Relaxed structures from a DFT study of atomic H adsorbed on Al-terminated RuAl(100) precovered with 13.6 H per nm²

They can include metastable forms and reference structures, such as a clean host or a free molecule. Learned potentials proposed many of the starting structures, and made any amorphous part.

A slab (Al72H22Ru54), relaxed in rev-vdW-DF2 with the first 72 atoms held:
148
Lattice="12.6974 0 0 0 12.6974 0 0 0 25" pbc="T T F"
Al 0 0 6
Al 4.233 0 6
Al 8.465 0 6
Al 2.116 2.116 6
Al 6.349 2.116 6
Al 10.581 2.116 6
Al 0 4.233 6
Al 4.233 4.233 6
Al 8.465 4.233 6
Al 2.116 6.349 6
Al 6.349 6.349 6
Al 10.581 6.349 6
Al 0 8.465 6
Al 4.233 8.465 6
Al 8.465 8.465 6
Al 2.116 10.581 6
Al 6.349 10.581 6
Al 10.581 10.581 6
Ru 2.116 0 7.496
Ru 6.349 0 7.496
Ru 10.581 0 7.496
Ru 0 2.116 7.496
Ru 4.233 2.116 7.496
Ru 8.465 2.116 7.496
Ru 2.116 4.233 7.496
Ru 6.349 4.233 7.496
Ru 10.581 4.233 7.496
Ru 0 6.349 7.496
Ru 4.233 6.349 7.496
Ru 8.465 6.349 7.496
Ru 2.116 8.465 7.496
Ru 6.349 8.465 7.496
Ru 10.581 8.465 7.496
Ru 0 10.581 7.496
Ru 4.233 10.581 7.496
Ru 8.465 10.581 7.496
Al 0 0 8.993
Al 4.233 0 8.993
Al 8.465 0 8.993
Al 2.116 2.116 8.993
Al 6.349 2.116 8.993
Al 10.581 2.116 8.993
Al 0 4.233 8.993
Al 4.233 4.233 8.993
Al 8.465 4.233 8.993
Al 2.116 6.349 8.993
Al 6.349 6.349 8.993
Al 10.581 6.349 8.993
Al 0 8.465 8.993
Al 4.233 8.465 8.993
Al 8.465 8.465 8.993
Al 2.116 10.581 8.993
Al 6.349 10.581 8.993
Al 10.581 10.581 8.993
Ru 2.116 0 10.489
Ru 6.349 0 10.489
Ru 10.581 0 10.489
Ru 0 2.116 10.489
Ru 4.233 2.116 10.489
Ru 8.465 2.116 10.489
Ru 2.116 4.233 10.489
Ru 6.349 4.233 10.489
Ru 10.581 4.233 10.489
Ru 0 6.349 10.489
Ru 4.233 6.349 10.489
Ru 8.465 6.349 10.489
Ru 2.116 8.465 10.489
Ru 6.349 8.465 10.489
Ru 10.581 8.465 10.489
Ru 0 10.581 10.489
Ru 4.233 10.581 10.489
Ru 8.465 10.581 10.489
Al 2.15 2.137 11.927
Al 10.555 2.09 11.924
Al 8.44 4.206 11.923
Al 0.025 4.258 11.922
Al 6.317 6.323 11.922
Al 10.606 6.374 11.922
Al 8.485 8.493 11.923
Al 6.347 10.614 11.929
Al 12.676 12.665 11.928
Al 4.27 0.005 11.97
Al 8.462 0.005 11.982
Al 6.353 2.117 11.979
Al 4.232 4.234 11.983
Al 2.116 6.358 11.988
Al 0.009 8.461 11.987
Al 4.192 8.462 11.974
Al 2.104 10.541 11.97
Al 10.588 10.583 11.976
Ru 0.003 2.113 13.431
Ru 10.581 4.232 13.447
Ru 8.462 6.35 13.437
Ru 6.328 8.472 13.425
Ru 2.139 12.676 13.42
Ru 4.2 10.588 13.541
Ru 6.35 0.017 13.57
Ru 4.255 2.123 13.556
Ru 8.462 2.111 13.575
Ru 2.125 4.232 13.572
Ru 6.342 4.229 13.57
Ru 4.218 6.347 13.565
Ru 0.003 6.351 13.565
Ru 2.118 8.467 13.581
Ru 10.579 8.472 13.574
Ru 8.493 10.601 13.558
Ru 12.686 10.56 13.552
Ru 10.581 12.69 13.586
Al 0.097 0.031 14.686
Al 2.084 2.025 14.685
Al 10.642 2.164 14.703
Al 12.656 4.177 14.699
Al 8.51 4.287 14.703
Al 10.529 6.304 14.7
Al 6.383 6.418 14.693
Al 8.38 8.423 14.69
Al 6.334 10.539 14.666
Al 4.166 0.006 14.975
Al 8.457 0.006 15.01
Al 6.345 2.11 15.018
Al 4.23 4.234 15.003
Al 2.117 6.364 15.009
Al 0.018 8.462 15.008
Al 4.279 8.473 14.981
Al 2.102 10.637 14.984
Al 10.596 10.578 15.015
H 4.264 2.138 15.227
H 2.114 4.217 15.249
H 6.347 4.243 15.249
H 4.212 6.338 15.236
H 12.687 6.335 15.242
H 2.144 8.497 15.25
H 12.675 10.548 15.223
H 4.206 10.588 15.213
H 8.48 10.593 15.238
H 6.321 12.674 15.245
H 10.598 0 15.264
H 8.474 2.127 15.254
H 10.573 8.465 15.25
H 4.195 0.008 16.575
H 6.4 2.171 16.611
H 4.236 4.232 16.601
H 2.067 6.295 16.603
H 12.638 8.413 16.601
H 4.364 8.483 16.58
H 10.581 10.576 16.614
H 2.054 10.684 16.58
H 8.465 12.695 16.609

A slab (Al72H22Ru54), relaxed in rev-vdW-DF2 with the first 72 atoms held:
148
Lattice="12.6974 0 0 0 12.6974 0 0 0 25" pbc="T T F"
Al 0 0 6
Al 4.233 0 6
Al 8.465 0 6
Al 2.116 2.116 6
Al 6.349 2.116 6
Al 10.581 2.116 6
Al 0 4.233 6
Al 4.233 4.233 6
Al 8.465 4.233 6
Al 2.116 6.349 6
Al 6.349 6.349 6
Al 10.581 6.349 6
Al 0 8.465 6
Al 4.233 8.465 6
Al 8.465 8.465 6
Al 2.116 10.581 6
Al 6.349 10.581 6
Al 10.581 10.581 6
Ru 2.116 0 7.496
Ru 6.349 0 7.496
Ru 10.581 0 7.496
Ru 0 2.116 7.496
Ru 4.233 2.116 7.496
Ru 8.465 2.116 7.496
Ru 2.116 4.233 7.496
Ru 6.349 4.233 7.496
Ru 10.581 4.233 7.496
Ru 0 6.349 7.496
Ru 4.233 6.349 7.496
Ru 8.465 6.349 7.496
Ru 2.116 8.465 7.496
Ru 6.349 8.465 7.496
Ru 10.581 8.465 7.496
Ru 0 10.581 7.496
Ru 4.233 10.581 7.496
Ru 8.465 10.581 7.496
Al 0 0 8.993
Al 4.233 0 8.993
Al 8.465 0 8.993
Al 2.116 2.116 8.993
Al 6.349 2.116 8.993
Al 10.581 2.116 8.993
Al 0 4.233 8.993
Al 4.233 4.233 8.993
Al 8.465 4.233 8.993
Al 2.116 6.349 8.993
Al 6.349 6.349 8.993
Al 10.581 6.349 8.993
Al 0 8.465 8.993
Al 4.233 8.465 8.993
Al 8.465 8.465 8.993
Al 2.116 10.581 8.993
Al 6.349 10.581 8.993
Al 10.581 10.581 8.993
Ru 2.116 0 10.489
Ru 6.349 0 10.489
Ru 10.581 0 10.489
Ru 0 2.116 10.489
Ru 4.233 2.116 10.489
Ru 8.465 2.116 10.489
Ru 2.116 4.233 10.489
Ru 6.349 4.233 10.489
Ru 10.581 4.233 10.489
Ru 0 6.349 10.489
Ru 4.233 6.349 10.489
Ru 8.465 6.349 10.489
Ru 2.116 8.465 10.489
Ru 6.349 8.465 10.489
Ru 10.581 8.465 10.489
Ru 0 10.581 10.489
Ru 4.233 10.581 10.489
Ru 8.465 10.581 10.489
Al 2.147 2.133 11.928
Al 10.557 2.091 11.925
Al 8.449 4.203 11.928
Al 0.026 4.258 11.95
Al 6.326 6.325 11.917
Al 2.114 6.356 11.937
Al 10.603 6.372 11.921
Al 8.484 8.495 11.925
Al 6.346 10.612 11.931
Al 12.675 12.674 11.934
Al 4.269 0.005 11.973
Al 8.458 0.002 11.979
Al 6.347 2.119 11.98
Al 4.228 4.23 11.986
Al 0.004 8.458 11.989
Al 4.2 8.468 11.966
Al 2.104 10.554 11.961
Al 10.59 10.578 11.978
Ru 0 2.142 13.438
Ru 10.608 4.228 13.449
Ru 8.465 6.349 13.423
Ru 6.326 8.471 13.437
Ru 2.139 12.677 13.42
Ru 6.345 0.016 13.57
Ru 4.247 2.127 13.568
Ru 8.455 2.105 13.564
Ru 2.104 4.218 13.574
Ru 6.346 4.233 13.584
Ru 4.241 6.349 13.551
Ru 12.683 6.331 13.563
Ru 2.121 8.491 13.57
Ru 10.583 8.464 13.588
Ru 4.199 10.585 13.552
Ru 8.493 10.596 13.558
Ru 12.688 10.563 13.562
Ru 10.576 12.685 13.574
Al 0.086 0.06 14.677
Al 2.065 2.023 14.699
Al 10.635 2.159 14.69
Al 8.542 4.281 14.691
Al 10.523 6.282 14.714
Al 2.112 6.361 14.681
Al 6.406 6.418 14.704
Al 8.384 8.417 14.692
Al 6.338 10.543 14.669
Al 4.165 0.009 14.978
Al 8.456 0.005 15.005
Al 6.347 2.111 15.018
Al 4.228 4.228 14.996
Al 12.642 4.163 15.007
Al 0.012 8.459 15.002
Al 4.288 8.479 14.985
Al 10.595 10.581 15.015
Al 2.097 10.657 14.996
H 4.251 2.14 15.239
H 8.477 2.118 15.243
H 0.03 6.324 15.241
H 4.193 6.342 15.23
H 2.146 8.511 15.245
H 4.2 10.587 15.224
H 8.48 10.59 15.238
H 12.676 10.552 15.232
H 6.319 12.675 15.245
H 10.59 0.005 15.253
H 2.106 4.264 15.251
H 6.355 4.252 15.261
H 10.572 8.45 15.265
H 4.192 0.006 16.578
H 6.395 2.169 16.612
H 12.694 4.225 16.614
H 4.187 4.293 16.597
H 0.009 8.363 16.599
H 4.299 8.432 16.588
H 10.582 10.575 16.614
H 2.057 10.68 16.593
H 8.464 12.693 16.603

A slab (Al72H22Ru54), relaxed in rev-vdW-DF2 with the first 72 atoms held:
148
Lattice="12.6974 0 0 0 12.6974 0 0 0 25" pbc="T T F"
Al 0 0 6
Al 4.233 0 6
Al 8.465 0 6
Al 2.116 2.116 6
Al 6.349 2.116 6
Al 10.581 2.116 6
Al 0 4.233 6
Al 4.233 4.233 6
Al 8.465 4.233 6
Al 2.116 6.349 6
Al 6.349 6.349 6
Al 10.581 6.349 6
Al 0 8.465 6
Al 4.233 8.465 6
Al 8.465 8.465 6
Al 2.116 10.581 6
Al 6.349 10.581 6
Al 10.581 10.581 6
Ru 2.116 0 7.496
Ru 6.349 0 7.496
Ru 10.581 0 7.496
Ru 0 2.116 7.496
Ru 4.233 2.116 7.496
Ru 8.465 2.116 7.496
Ru 2.116 4.233 7.496
Ru 6.349 4.233 7.496
Ru 10.581 4.233 7.496
Ru 0 6.349 7.496
Ru 4.233 6.349 7.496
Ru 8.465 6.349 7.496
Ru 2.116 8.465 7.496
Ru 6.349 8.465 7.496
Ru 10.581 8.465 7.496
Ru 0 10.581 7.496
Ru 4.233 10.581 7.496
Ru 8.465 10.581 7.496
Al 0 0 8.993
Al 4.233 0 8.993
Al 8.465 0 8.993
Al 2.116 2.116 8.993
Al 6.349 2.116 8.993
Al 10.581 2.116 8.993
Al 0 4.233 8.993
Al 4.233 4.233 8.993
Al 8.465 4.233 8.993
Al 2.116 6.349 8.993
Al 6.349 6.349 8.993
Al 10.581 6.349 8.993
Al 0 8.465 8.993
Al 4.233 8.465 8.993
Al 8.465 8.465 8.993
Al 2.116 10.581 8.993
Al 6.349 10.581 8.993
Al 10.581 10.581 8.993
Ru 2.116 0 10.489
Ru 6.349 0 10.489
Ru 10.581 0 10.489
Ru 0 2.116 10.489
Ru 4.233 2.116 10.489
Ru 8.465 2.116 10.489
Ru 2.116 4.233 10.489
Ru 6.349 4.233 10.489
Ru 10.581 4.233 10.489
Ru 0 6.349 10.489
Ru 4.233 6.349 10.489
Ru 8.465 6.349 10.489
Ru 2.116 8.465 10.489
Ru 6.349 8.465 10.489
Ru 10.581 8.465 10.489
Ru 0 10.581 10.489
Ru 4.233 10.581 10.489
Ru 8.465 10.581 10.489
Al 4.25 0.035 11.927
Al 8.462 4.206 11.923
Al 2.118 6.334 11.934
Al 6.336 6.332 11.921
Al 10.594 6.353 11.917
Al 4.225 8.438 11.922
Al 8.481 8.486 11.928
Al 2.08 10.579 11.921
Al 6.376 10.599 11.925
Al 12.663 -0.001 11.981
Al 2.115 2.142 11.976
Al 6.348 2.115 11.976
Al 10.584 2.093 11.982
Al 0.02 4.225 11.974
Al 4.223 4.234 11.972
Al 12.689 8.47 11.969
Al 10.581 10.591 11.979
Al 8.473 12.695 11.982
Ru 2.098 0.002 13.431
Ru 4.23 10.584 13.413
Ru 4.238 2.139 13.55
Ru 8.457 2.101 13.548
Ru 10.612 4.208 13.513
Ru 8.469 6.343 13.46
Ru 12.681 6.354 13.529
Ru 2.118 8.487 13.492
Ru 6.328 8.464 13.486
Ru 6.344 0.007 13.568
Ru 0.008 2.114 13.558
Ru 2.124 4.228 13.57
Ru 6.324 4.227 13.557
Ru 4.254 6.344 13.561
Ru 10.6 8.484 13.557
Ru 8.467 10.585 13.559
Ru 12.683 10.566 13.561
Ru 10.584 12.686 13.567
Al 8.478 4.254 14.669
Al 10.541 6.342 14.684
Al 2.11 6.406 14.686
Al 6.411 6.391 14.723
Al 8.424 8.423 14.699
Al 4.2 8.537 14.73
Al 6.291 10.543 14.7
Al 2.156 10.622 14.714
Al 4.139 12.663 14.682
Al 8.474 0.001 14.998
Al 2.119 2.036 14.976
Al 6.347 2.107 14.992
Al 10.592 2.088 14.977
Al 0.024 4.218 14.981
Al 4.211 4.221 15.011
Al 0.08 8.471 15.001
Al 10.582 10.592 15.012
Al 0.068 12.69 14.976
H 4.255 2.148 15.221
H 8.464 2.135 15.223
H 12.678 2.135 15.226
H 2.121 4.217 15.245
H 6.321 4.228 15.237
H 10.626 4.205 15.193
H 4.269 6.327 15.244
H 12.584 6.336 15.206
H 10.636 8.473 15.235
H 8.46 10.58 15.236
H 12.627 10.568 15.228
H 6.327 12.693 15.247
H 10.612 12.689 15.236
H 2.173 2.042 16.573
H 6.347 2.134 16.592
H 10.528 2.187 16.57
H 4.244 4.33 16.609
H 12.681 4.342 16.576
H 0.034 8.396 16.604
H 10.522 10.516 16.606
H 0.082 12.644 16.573
H 8.413 12.655 16.592

A slab (Al72H22Ru54), relaxed in rev-vdW-DF2 with the first 72 atoms held:
148
Lattice="12.6974 0 0 0 12.6974 0 0 0 25" pbc="T T F"
Al 0 0 6
Al 4.233 0 6
Al 8.465 0 6
Al 2.116 2.116 6
Al 6.349 2.116 6
Al 10.581 2.116 6
Al 0 4.233 6
Al 4.233 4.233 6
Al 8.465 4.233 6
Al 2.116 6.349 6
Al 6.349 6.349 6
Al 10.581 6.349 6
Al 0 8.465 6
Al 4.233 8.465 6
Al 8.465 8.465 6
Al 2.116 10.581 6
Al 6.349 10.581 6
Al 10.581 10.581 6
Ru 2.116 0 7.496
Ru 6.349 0 7.496
Ru 10.581 0 7.496
Ru 0 2.116 7.496
Ru 4.233 2.116 7.496
Ru 8.465 2.116 7.496
Ru 2.116 4.233 7.496
Ru 6.349 4.233 7.496
Ru 10.581 4.233 7.496
Ru 0 6.349 7.496
Ru 4.233 6.349 7.496
Ru 8.465 6.349 7.496
Ru 2.116 8.465 7.496
Ru 6.349 8.465 7.496
Ru 10.581 8.465 7.496
Ru 0 10.581 7.496
Ru 4.233 10.581 7.496
Ru 8.465 10.581 7.496
Al 0 0 8.993
Al 4.233 0 8.993
Al 8.465 0 8.993
Al 2.116 2.116 8.993
Al 6.349 2.116 8.993
Al 10.581 2.116 8.993
Al 0 4.233 8.993
Al 4.233 4.233 8.993
Al 8.465 4.233 8.993
Al 2.116 6.349 8.993
Al 6.349 6.349 8.993
Al 10.581 6.349 8.993
Al 0 8.465 8.993
Al 4.233 8.465 8.993
Al 8.465 8.465 8.993
Al 2.116 10.581 8.993
Al 6.349 10.581 8.993
Al 10.581 10.581 8.993
Ru 2.116 0 10.489
Ru 6.349 0 10.489
Ru 10.581 0 10.489
Ru 0 2.116 10.489
Ru 4.233 2.116 10.489
Ru 8.465 2.116 10.489
Ru 2.116 4.233 10.489
Ru 6.349 4.233 10.489
Ru 10.581 4.233 10.489
Ru 0 6.349 10.489
Ru 4.233 6.349 10.489
Ru 8.465 6.349 10.489
Ru 2.116 8.465 10.489
Ru 6.349 8.465 10.489
Ru 10.581 8.465 10.489
Ru 0 10.581 10.489
Ru 4.233 10.581 10.489
Ru 8.465 10.581 10.489
Al 4.237 0.037 11.926
Al 8.441 4.201 11.93
Al 6.324 6.33 11.933
Al 10.611 6.369 11.928
Al 4.212 8.438 11.928
Al 8.483 8.488 11.929
Al 2.081 10.564 11.93
Al 6.378 10.588 11.925
Al 12.661 0 11.988
Al 6.347 2.133 11.977
Al 10.582 2.071 11.979
Al 2.115 2.153 11.981
Al 0.042 4.23 11.978
Al 4.227 4.237 11.987
Al 2.12 6.34 11.985
Al -0.001 8.465 11.98
Al 10.578 10.589 11.987
Al 8.488 12.692 11.982
Ru 2.115 0.023 13.437
Ru 10.601 4.204 13.415
Ru 8.467 6.344 13.443
Ru 4.229 10.587 13.418
Ru 6.343 0.004 13.472
Ru 4.239 2.138 13.549
Ru 8.451 2.092 13.55
Ru 0.02 6.356 13.547
Ru 6.346 8.487 13.485
Ru 12.676 10.571 13.549
Ru 0 2.115 13.556
Ru 2.119 4.232 13.574
Ru 6.35 4.218 13.582
Ru 4.228 6.346 13.565
Ru 2.108 8.467 13.573
Ru 10.586 8.463 13.572
Ru 8.469 10.581 13.562
Ru 10.571 12.695 13.579
Al 8.553 4.252 14.694
Al 10.556 6.25 14.688
Al 6.398 6.391 14.704
Al 8.425 8.415 14.713
Al 4.27 8.523 14.704
Al 6.291 10.632 14.726
Al 2.146 10.678 14.688
Al 4.223 12.669 14.709
Al 0.05 0.002 14.977
Al 6.339 2.034 15.005
Al 2.117 2.06 14.984
Al 10.579 2.152 14.981
Al 4.225 4.23 15.017
Al 12.647 4.226 14.976
Al 2.112 6.328 15.012
Al 12.695 8.464 15.005
Al 10.583 10.608 15.016
Al 8.405 12.69 15.005
H 10.574 0.025 15.246
H 8.452 2.107 15.218
H 12.696 2.118 15.221
H 4.234 2.186 15.214
H 2.094 4.201 15.241
H 0.028 6.37 15.216
H 4.231 6.36 15.241
H 2.114 8.48 15.25
H 10.578 8.454 15.247
H 8.499 10.542 15.234
H 12.669 10.555 15.218
H 6.37 4.18 15.255
H 2.172 2.027 16.579
H 6.338 2.079 16.602
H 10.516 2.225 16.575
H 4.284 4.288 16.61
H 12.595 4.294 16.57
H 2.161 6.405 16.604
H 12.694 8.461 16.602
H 10.53 10.515 16.608
H 0.084 12.639 16.572
H 8.377 12.642 16.6

A slab (Al72H23Ru54), relaxed in rev-vdW-DF2 with the first 72 atoms held:
149
Lattice="12.6974 0 0 0 12.6974 0 0 0 25" pbc="T T F"
Al 0 0 6
Al 4.233 0 6
Al 8.465 0 6
Al 2.116 2.116 6
Al 6.349 2.116 6
Al 10.581 2.116 6
Al 0 4.233 6
Al 4.233 4.233 6
Al 8.465 4.233 6
Al 2.116 6.349 6
Al 6.349 6.349 6
Al 10.581 6.349 6
Al 0 8.465 6
Al 4.233 8.465 6
Al 8.465 8.465 6
Al 2.116 10.581 6
Al 6.349 10.581 6
Al 10.581 10.581 6
Ru 2.116 0 7.496
Ru 6.349 0 7.496
Ru 10.581 0 7.496
Ru 0 2.116 7.496
Ru 4.233 2.116 7.496
Ru 8.465 2.116 7.496
Ru 2.116 4.233 7.496
Ru 6.349 4.233 7.496
Ru 10.581 4.233 7.496
Ru 0 6.349 7.496
Ru 4.233 6.349 7.496
Ru 8.465 6.349 7.496
Ru 2.116 8.465 7.496
Ru 6.349 8.465 7.496
Ru 10.581 8.465 7.496
Ru 0 10.581 7.496
Ru 4.233 10.581 7.496
Ru 8.465 10.581 7.496
Al 0 0 8.993
Al 4.233 0 8.993
Al 8.465 0 8.993
Al 2.116 2.116 8.993
Al 6.349 2.116 8.993
Al 10.581 2.116 8.993
Al 0 4.233 8.993
Al 4.233 4.233 8.993
Al 8.465 4.233 8.993
Al 2.116 6.349 8.993
Al 6.349 6.349 8.993
Al 10.581 6.349 8.993
Al 0 8.465 8.993
Al 4.233 8.465 8.993
Al 8.465 8.465 8.993
Al 2.116 10.581 8.993
Al 6.349 10.581 8.993
Al 10.581 10.581 8.993
Ru 2.116 0 10.489
Ru 6.349 0 10.489
Ru 10.581 0 10.489
Ru 0 2.116 10.489
Ru 4.233 2.116 10.489
Ru 8.465 2.116 10.489
Ru 2.116 4.233 10.489
Ru 6.349 4.233 10.489
Ru 10.581 4.233 10.489
Ru 0 6.349 10.489
Ru 4.233 6.349 10.489
Ru 8.465 6.349 10.489
Ru 2.116 8.465 10.489
Ru 6.349 8.465 10.489
Ru 10.581 8.465 10.489
Ru 0 10.581 10.489
Ru 4.233 10.581 10.489
Ru 8.465 10.581 10.489
Al 2.09 2.09 11.924
Al 6.382 2.144 11.931
Al 12.68 4.204 11.928
Al 10.55 6.322 11.922
Al 2.148 6.374 11.927
Al 0.021 8.494 11.924
Al 10.58 10.614 11.93
Al 4.208 12.671 11.932
Al 8.503 0.006 11.97
Al 12.691 0.001 11.98
Al 10.582 2.117 11.979
Al 8.458 4.234 11.992
Al 4.263 4.264 11.955
Al 6.346 6.356 11.993
Al 4.241 8.454 11.996
Al 8.427 8.463 11.972
Al 6.335 10.542 11.969
Al 2.123 10.58 11.976
Ru 4.232 2.137 13.427
Ru 2.14 4.228 13.438
Ru 0 6.349 13.428
Ru 10.562 8.471 13.425
Ru 6.37 12.682 13.415
Ru 8.433 10.589 13.538
Ru 10.579 0.014 13.57
Ru 8.483 2.123 13.557
Ru 12.689 2.104 13.564
Ru 6.336 4.234 13.573
Ru 10.582 4.229 13.573
Ru 4.238 6.33 13.569
Ru 8.454 6.35 13.554
Ru 2.114 8.469 13.575
Ru 6.353 8.471 13.572
Ru 0.025 10.598 13.559
Ru 4.222 10.567 13.554
Ru 2.11 12.685 13.575
Al 4.321 0.059 14.679
Al 6.302 2.043 14.689
Al 2.174 2.164 14.689
Al 0.077 4.28 14.692
Al 2.078 6.287 14.703
Al 10.618 6.414 14.694
Al 12.616 8.417 14.692
Al 10.564 10.538 14.67
Al 8.395 0.009 14.975
Al 12.688 0.006 15.01
Al 10.575 2.114 15.018
Al 4.19 4.175 15.001
Al 8.45 4.239 14.995
Al 6.345 6.358 15.009
Al 4.254 8.451 15.001
Al 8.505 8.47 14.98
Al 2.133 10.576 15.017
Al 6.331 10.636 14.982
H 0.011 2.119 15.243
H 8.486 2.141 15.228
H 6.342 4.235 15.242
H 10.586 4.247 15.249
H 4.244 6.329 15.239
H 8.447 6.342 15.225
H 6.38 8.498 15.239
H 0.014 10.594 15.239
H 4.215 10.552 15.223
H 8.437 10.589 15.21
H 10.55 12.671 15.245
H 2.126 0 15.254
H 2.105 8.455 15.252
H 8.417 0.006 16.573
H 10.631 2.165 16.611
H 4.173 4.16 16.604
H 8.471 4.238 16.591
H 6.359 6.351 16.6
H 4.181 8.419 16.593
H 8.606 8.489 16.576
H 2.112 10.578 16.614
H 6.294 10.692 16.577
H -0.001 12.693 16.607

A slab (Al72H23Ru54), relaxed in rev-vdW-DF2 with the first 72 atoms held:
149
Lattice="12.6974 0 0 0 12.6974 0 0 0 25" pbc="T T F"
Al 0 0 6
Al 4.233 0 6
Al 8.465 0 6
Al 2.116 2.116 6
Al 6.349 2.116 6
Al 10.581 2.116 6
Al 0 4.233 6
Al 4.233 4.233 6
Al 8.465 4.233 6
Al 2.116 6.349 6
Al 6.349 6.349 6
Al 10.581 6.349 6
Al 0 8.465 6
Al 4.233 8.465 6
Al 8.465 8.465 6
Al 2.116 10.581 6
Al 6.349 10.581 6
Al 10.581 10.581 6
Ru 2.116 0 7.496
Ru 6.349 0 7.496
Ru 10.581 0 7.496
Ru 0 2.116 7.496
Ru 4.233 2.116 7.496
Ru 8.465 2.116 7.496
Ru 2.116 4.233 7.496
Ru 6.349 4.233 7.496
Ru 10.581 4.233 7.496
Ru 0 6.349 7.496
Ru 4.233 6.349 7.496
Ru 8.465 6.349 7.496
Ru 2.116 8.465 7.496
Ru 6.349 8.465 7.496
Ru 10.581 8.465 7.496
Ru 0 10.581 7.496
Ru 4.233 10.581 7.496
Ru 8.465 10.581 7.496
Al 0 0 8.993
Al 4.233 0 8.993
Al 8.465 0 8.993
Al 2.116 2.116 8.993
Al 6.349 2.116 8.993
Al 10.581 2.116 8.993
Al 0 4.233 8.993
Al 4.233 4.233 8.993
Al 8.465 4.233 8.993
Al 2.116 6.349 8.993
Al 6.349 6.349 8.993
Al 10.581 6.349 8.993
Al 0 8.465 8.993
Al 4.233 8.465 8.993
Al 8.465 8.465 8.993
Al 2.116 10.581 8.993
Al 6.349 10.581 8.993
Al 10.581 10.581 8.993
Ru 2.116 0 10.489
Ru 6.349 0 10.489
Ru 10.581 0 10.489
Ru 0 2.116 10.489
Ru 4.233 2.116 10.489
Ru 8.465 2.116 10.489
Ru 2.116 4.233 10.489
Ru 6.349 4.233 10.489
Ru 10.581 4.233 10.489
Ru 0 6.349 10.489
Ru 4.233 6.349 10.489
Ru 8.465 6.349 10.489
Ru 2.116 8.465 10.489
Ru 6.349 8.465 10.489
Ru 10.581 8.465 10.489
Ru 0 10.581 10.489
Ru 4.233 10.581 10.489
Ru 8.465 10.581 10.489
Al 2.146 2.132 11.926
Al 10.557 2.092 11.924
Al 8.452 4.206 11.924
Al 0.025 4.258 11.948
Al 6.332 6.339 11.913
Al 2.115 6.354 11.931
Al 10.598 6.368 11.916
Al 8.471 8.488 11.919
Al 6.346 10.599 11.925
Al 12.674 12.675 11.933
Al 4.263 0.006 11.966
Al 8.462 0 11.975
Al 6.347 2.12 11.966
Al 4.225 4.23 11.98
Al 0.01 8.459 11.976
Al 4.216 8.467 11.967
Al 2.103 10.557 11.957
Al 10.589 10.582 11.973
Ru 12.694 2.143 13.436
Ru 10.606 4.23 13.448
Ru 8.461 6.351 13.447
Ru 2.137 12.68 13.42
Ru 6.345 0.038 13.548
Ru 6.324 8.481 13.533
Ru 4.201 10.585 13.545
Ru 4.244 2.126 13.564
Ru 8.456 2.103 13.56
Ru 2.103 4.216 13.571
Ru 6.344 4.212 13.559
Ru 4.247 6.35 13.553
Ru 12.684 6.331 13.557
Ru 2.114 8.49 13.562
Ru 10.611 8.466 13.556
Ru 8.482 10.584 13.566
Ru 12.69 10.565 13.559
Ru 10.573 12.683 13.577
Al 0.085 0.062 14.675
Al 2.061 2.023 14.697
Al 10.635 2.162 14.689
Al 8.543 4.27 14.69
Al 6.403 6.342 14.691
Al 10.533 6.28 14.711
Al 2.11 6.353 14.671
Al 8.479 8.409 14.672
Al 6.325 10.627 14.652
Al 4.154 0.015 14.97
Al 8.461 0.005 14.998
Al 6.346 2.112 15.016
Al 4.22 4.221 14.986
Al 12.639 4.163 15.005
Al 0.016 8.46 14.998
Al 4.203 8.48 14.981
Al 10.599 10.585 15.006
Al 2.095 10.671 14.988
H 6.317 0.019 15.226
H 4.259 2.136 15.237
H 8.469 2.114 15.241
H 6.343 4.221 15.239
H 2.101 4.261 15.249
H 0.032 6.327 15.235
H 4.269 6.351 15.234
H 2.115 8.522 15.239
H 10.614 8.46 15.236
H 6.337 8.57 15.227
H 12.679 10.543 15.23
H 4.248 10.565 15.222
H 10.594 0.008 15.256
H 8.426 10.521 15.255
H 6.397 2.174 16.61
H 12.696 4.231 16.611
H 4.2 4.292 16.588
H 0.006 8.358 16.595
H 4.284 8.431 16.582
H 10.576 10.552 16.604
H 2.07 10.667 16.585
H 4.216 12.694 16.569
H 8.445 12.684 16.596
